Simulation summary

- clean Au(111) single-crystal surface, ordered monolayer of the sulfonic acid C18H38O3S (R-SO3H → RSO3* + ½ H2, R = octadecyl), 3.43 × 10¹⁴ molecules/cm², 1 per cell: BEEF-vdW on rev-vdW-DF2 geometries (remark: not checked against measurements; without the herringbone reconstruction) reaction energy per molecule (from the uncoated surface and the gas, negative if favourable) -1.01 eV, work function of the uncoated surface 5.34 eV
- clean Rh(111) single-crystal surface, ordered monolayer of the phosphonic acid C11H25O3P (R-PO(OH)2 → RPO3H* + ½ H2, R = undecyl), 4.6 × 10¹⁴ molecules/cm², 2 per cell: r2SCAN+rVV10 on rev-vdW-DF2 geometries (remark: not checked against measurements) reaction energy per molecule (from the uncoated surface and the gas, negative if favourable) -2.60 eV, work function of the uncoated surface 5.25 eV
- adsorbate-free AlN(10-10), ordered monolayer of the thiol C10H5F17S (R-SH → RS* + H*, R = 1H,1H,2H,2H-perfluorodecyl, H* on a surface anion), 2.16 × 10¹⁴ molecules/cm², 1 per cell: BEEF-vdW on rev-vdW-DF2 geometries (remark: not checked against measurements) reaction energy per molecule (from the uncoated surface and the gas, negative if favourable) -3.49 eV
- clean Ni(111) single-crystal surface, ordered monolayer of the amine C6H7N (R-NH2 → RNH2*, R = phenyl), 3.85 × 10¹⁴ molecules/cm², 2 per cell: optB88-vdW on rev-vdW-DF2 geometries (remark: not checked against measurements) reaction energy per molecule (from the uncoated surface and the gas, negative if favourable) -1.24 eV
- clean Pd(111) single-crystal surface, ordered monolayer of the amine C6H7N (R-NH2 → RNH2*, R = phenyl), 4.36 × 10¹⁴ molecules/cm², 2 per cell: optB88-vdW on rev-vdW-DF2 geometries (remark: not checked against measurements; r2SCAN+rVV10's magnetism here may be an artefact; not every molecule is bonded to the surface) reaction energy per molecule (from the uncoated surface and the gas, negative if favourable) -1.26 eV
- bare β-Mo$_2$N(001), ordered monolayer of the amine C18H39N (R-NH2 → RNH2*, R = octadecyl), 5.54 × 10¹⁴ molecules/cm², 1 per cell: r2SCAN+rVV10 on rev-vdW-DF2 geometries (remark: not checked against measurements; r2SCAN+rVV10's magnetism here may be an artefact; the uncoated surface has a lower, rebuilt form) reaction energy per molecule (from the uncoated surface and the gas, negative if favourable) -2.54 eV
- bare β-Ga$_2$O$_3$(010), ordered monolayer of the alcohol C10H5F17O (R-OH → RO* + H*, R = 1H,1H,2H,2H-perfluorodecyl, H* on a surface anion), 2.91 × 10¹⁴ molecules/cm², 2 per cell: r2SCAN+rVV10 on rev-vdW-DF2 geometries (remark: not checked against measurements; the uncoated surface has a lower, rebuilt form) reaction energy per molecule (from the uncoated surface and the gas, negative if favourable) -3.06 eV
- clean Cu(100) single-crystal surface, ordered monolayer of the carboxylic acid C12H25NO2 (R-COOH → RCOO* + ½ H2, R = 11-aminoundecyl), 4.51 × 10¹⁴ molecules/cm², 2 per cell: BEEF-vdW on rev-vdW-DF2 geometries (remark: not checked against measurements) reaction energy per molecule (from the uncoated surface and the gas, negative if favourable) -1.55 eV, work function of the uncoated surface 4.73 eV
- hydroxylated wurtzite ZnO(0001), with 5.6 bridging OH per nm², ordered monolayer of the silanetriol C12H28O3Si (O-H* + R-Si(OH)3 → O-Si(OH)2R* + H2O, R = dodecyl), 3.7 molecules per nm², 2 per cell: BEEF-vdW on rev-vdW-DF2 geometries (remark: not checked against measurements; the polar slab has an unscreened field; the silanes aren't cross-linked; protons moved, so the layer isn't quite the equation's product; includes a rearrangement of the surface) reaction energy per molecule (from the uncoated surface and the gas, negative if favourable) -1.88 eV
- adsorbate-free RuAl(110), ordered monolayer of the phosphonic acid C12H24F3O3P (R-PO(OH)2 → RPO3H* + ½ H2, R = 12,12,12-trifluorododecyl), 3.99 × 10¹⁴ molecules/cm², 1 per cell: optB88-vdW on rev-vdW-DF2 geometries (remark: not checked against measurements; r2SCAN+rVV10's magnetism here may be an artefact) reaction energy per molecule (from the uncoated surface and the gas, negative if favourable) -3.37 eV
- adsorbate-free ZrN(100), ordered monolayer of the thiol C10H5F17S (R-SH → RS* + ½ H2, R = 1H,1H,2H,2H-perfluorodecyl), 2.73 × 10¹⁴ molecules/cm², 2 per cell: optB88-vdW on rev-vdW-DF2 geometries (remark: not checked against measurements) reaction energy per molecule (from the uncoated surface and the gas, negative if favourable) -3.16 eV
- clean Re(0001) single-crystal surface, ordered monolayer of the carboxylic acid C11H5F17O2 (R-COOH → RCOO* + ½ H2, R = 1H,1H,2H,2H-perfluorodecyl), 3.81 × 10¹⁴ molecules/cm², 1 per cell: r2SCAN+rVV10 on rev-vdW-DF2 geometries (remark: not checked against measurements) reaction energy per molecule (from the uncoated surface and the gas, negative if favourable) -2.45 eV, work function of the uncoated surface 5.19 eV
- adsorbate-free hexagonal-phase La$_2$O$_3$(0001), ordered monolayer of the thiol C8H18S (R-SH → RS* + H*, R = octyl, H* on a surface anion), 3.74 × 10¹⁴ molecules/cm², 2 per cell: BEEF-vdW on rev-vdW-DF2 geometries (remark: not checked against measurements; includes a rearrangement of the surface) reaction energy per molecule (from the uncoated surface and the gas, negative if favourable) -1.57 eV
- clean Pt(111) single-crystal surface, ordered monolayer of the phosphonic acid C18H39O3P (R-PO(OH)2 → RPO3H* + ½ H2, R = octadecyl), 3.75 × 10¹⁴ molecules/cm², 1 per cell: rev-vdW-DF2 (remark: not checked against measurements) reaction energy per molecule (from the uncoated surface and the gas, negative if favourable) -2.30 eV, reaction energy per area (from the uncoated surface and the gas, negative if favourable) -8.6 eV/nm², work function of the uncoated surface 5.99 eV
- uncovered (110) surface of TiO$_2$ with the rutile structure, ordered monolayer of the carboxylic acid C12H22O2 (R-COOH → RCOO* + H*, R = undec-10-enyl, H* on a surface anion), 5.23 × 10¹⁴ molecules/cm², 2 per cell: r2SCAN+rVV10 on rev-vdW-DF2 geometries (remark: not checked against measurements; sensitive to the slab's thickness; not every molecule is bonded to the surface; protons moved, so the layer isn't quite the equation's product) reaction energy per molecule (from the uncoated surface and the gas, negative if favourable) -2.26 eV
- bare monoclinic HfO2(001), ordered monolayer of the thiol C7H8S (R-SH → RS* + H*, R = benzyl, H* on a surface anion), 2.53 molecules per nm², 2 per cell: rev-vdW-DF2 (remark: not checked against measurements; the surface may rebuild to a lower form; includes a rearrangement of the surface) reaction energy per molecule (from the uncoated surface and the gas, negative if favourable) -1.99 eV, reaction energy per area (from the uncoated surface and the gas, negative if favourable) -5.0 eV/nm²
- bare GaN(10-10), ordered monolayer of the thiol C10H5F17S (R-SH → RS* + H*, R = 1H,1H,2H,2H-perfluorodecyl, H* on a surface anion), 2.03 molecules per nm², 1 per cell: r2SCAN+rVV10 on rev-vdW-DF2 geometries (remark: not checked against measurements) reaction energy per molecule (from the uncoated surface and the gas, negative if favourable) -3.85 eV
- clean Ir(111) single-crystal surface, ordered monolayer of C6H6O (R-OH → RO* + ½ H2, R = phenyl), 4.49 × 10¹⁴ molecules/cm², 2 per cell: rev-vdW-DF2 (remark: not checked against measurements; a thicker slab probably binds a little more strongly) reaction energy per molecule (from the uncoated surface and the gas, negative if favourable) -0.31 eV, reaction energy per area (from the uncoated surface and the gas, negative if favourable) -1.4 eV/nm²
- bare rutile SnO2(110), ordered monolayer of the sulfonic acid C6H6O3S (R-SO3H → RSO3* + H*, R = phenyl, H* on a surface anion), 2.33 molecules per nm², 1 per cell: BEEF-vdW on rev-vdW-DF2 geometries (remark: not checked against measurements; sensitive to the slab's thickness) reaction energy per molecule (from the uncoated surface and the gas, negative if favourable) -2.78 eV
- bare Ta(110), ordered monolayer of the phosphonic acid C6H2F5O3P (R-PO(OH)2 → RPO3H* + ½ H2, R = pentafluorophenyl), 3.26 molecules per nm², 2 per cell: BEEF-vdW on rev-vdW-DF2 geometries (remark: not checked against measurements) reaction energy per molecule (from the uncoated surface and the gas, negative if favourable) -3.11 eV, work function of the uncoated surface 4.99 eV
- adsorbate-free NiAl(110), ordered monolayer of the phosphonic acid C7H9O3P (R-PO(OH)2 → RPO3H* + ½ H2, R = benzyl), 3.46 × 10¹⁴ molecules/cm², 2 per cell: r2SCAN+rVV10 on rev-vdW-DF2 geometries (remark: not checked against measurements) reaction energy per molecule (from the uncoated surface and the gas, negative if favourable) -2.76 eV, work function of the uncoated surface 4.88 eV
- (0001) face of 4H-SiC fully covered with OH, one on each surface Si atom, ordered monolayer of the aminosilane C10H17NSi (O-H* + R-SiMe2(NMe2) → O-SiMe2R* + HNMe2, R = phenyl), 3.05 × 10¹⁴ molecules/cm², 2 per cell: optB88-vdW on rev-vdW-DF2 geometries (remark: not checked against measurements; on the hexagonally stacked one of this polytype's two terraces) reaction energy per molecule (from the uncoated surface and the gas, negative if favourable) -0.27 eV
- clean (0001) facet of α-phase Al$_2$O$_3$, ordered monolayer of the carboxylic acid C12H25NO2 (R-COOH → RCOO* + H*, R = 11-aminoundecyl, H* on a surface anion), 2.56 × 10¹⁴ molecules/cm², 1 per cell: BEEF-vdW on rev-vdW-DF2 geometries (remark: not checked against measurements) reaction energy per molecule (from the uncoated surface and the gas, negative if favourable) -2.88 eV
- bare Ti(0001), ordered monolayer of the carboxylic acid C11H5F17O2 (R-COOH → RCOO* + ½ H2, R = 1H,1H,2H,2H-perfluorodecyl), 3.37 molecules per nm², 1 per cell: BEEF-vdW on rev-vdW-DF2 geometries (remark: not checked against measurements; r2SCAN+rVV10's magnetism here may be an artefact; a carboxylate has bent over, and binds through its carbon too; without spin, though the layer may be magnetic) reaction energy per molecule (from the uncoated surface and the gas, negative if favourable) -5.26 eV
- uncovered (110) surface of GeO$_2$ with the rutile structure, ordered monolayer of the phosphonic acid C10H6F17O3P (R-PO(OH)2 → RPO3H* + H*, R = 1H,1H,2H,2H-perfluorodecyl, H* on a surface anion), 2.8 × 10¹⁴ molecules/cm², 1 per cell: rev-vdW-DF2 (remark: not checked against measurements; sensitive to the slab's thickness) reaction energy per molecule (from the uncoated surface and the gas, negative if favourable) -3.60 eV, reaction energy per area (from the uncoated surface and the gas, negative if favourable) -10.1 eV/nm²
- bare tetragonal SrTiO3(001), TiO2-ended, ordered monolayer of the alcohol C8H18O (R-OH → RO* + H*, R = octyl, H* on a surface anion), 3.3 molecules per nm², 1 per cell: r2SCAN+rVV10 on rev-vdW-DF2 geometries (remark: not checked against measurements) reaction energy per molecule (from the uncoated surface and the gas, negative if favourable) -2.16 eV
- clean Nb(110) single-crystal surface, ordered monolayer of the carboxylic acid C7H6O2 (R-COOH → RCOO* + ½ H2, R = phenyl), 4.34 × 10¹⁴ molecules/cm², 2 per cell: rev-vdW-DF2 (remark: not checked against measurements; a carboxylate has bent over, and binds through its carbon too) reaction energy per molecule (from the uncoated surface and the gas, negative if favourable) -3.42 eV, reaction energy per area (from the uncoated surface and the gas, negative if favourable) -14.9 eV/nm²
- clean Al(111) single-crystal surface, ordered monolayer of the thiol C2H6S (R-SH → RS* + ½ H2, R = ethyl), 4.84 × 10¹⁴ molecules/cm², 1 per cell: rev-vdW-DF2 (remark: not checked against measurements; a thicker slab binds a little more weakly) reaction energy per molecule (from the uncoated surface and the gas, negative if favourable) -1.27 eV, reaction energy per area (from the uncoated surface and the gas, negative if favourable) -6.2 eV/nm²
- bare TiN(100), ordered monolayer of the carboxylic acid C8H8O2 (R-COOH → RCOO* + ½ H2, R = benzyl), 4.48 molecules per nm², 2 per cell: optB88-vdW on rev-vdW-DF2 geometries (remark: not checked against measurements) reaction energy per molecule (from the uncoated surface and the gas, negative if favourable) -2.99 eV
- clean Ru(10-10) single-crystal surface, ordered monolayer of the carboxylic acid C13H26O2 (R-COOH → RCOO* + ½ H2, R = dodecyl), 4.36 × 10¹⁴ molecules/cm², 1 per cell: BEEF-vdW on rev-vdW-DF2 geometries (remark: not checked against measurements) reaction energy per molecule (from the uncoated surface and the gas, negative if favourable) -2.36 eV, work function of the uncoated surface 4.96 eV
- clean (-111) surface of monoclinic ZrO$_2$, ordered monolayer of the thiol C6HF5S (R-SH → RS* + H*, R = pentafluorophenyl, H* on a surface anion), 3.38 × 10¹⁴ molecules/cm², 3 per cell: optB88-vdW on rev-vdW-DF2 geometries (remark: not checked against measurements) reaction energy per molecule (from the uncoated surface and the gas, negative if favourable) -1.77 eV
- adsorbate-free MgO(100), ordered monolayer of the thiol C6H6S (R-SH → RS* + H*, R = phenyl, H* on a surface anion), 3.25 × 10¹⁴ molecules/cm², 2 per cell: r2SCAN+rVV10 on rev-vdW-DF2 geometries (remark: not checked against measurements; protons moved, so the layer isn't quite the equation's product) reaction energy per molecule (from the uncoated surface and the gas, negative if favourable) -1.00 eV